Computed values

With rev-vdW-DF2, we obtain for AlFI* → AlF* + I* on Al/Rh-terminated RhAl(110) (remark: DFT didn't follow the whole path) a Al-I distance in the transition state (breaking bond) of 2.73 Å, a magnitude of the transition state's imaginary frequency (rigid slab) of 25 cm-1, a net Bader charge on the adsorbate in the transition state of 0.59 e and a zero-point correction to the forward barrier of 0.00 eV.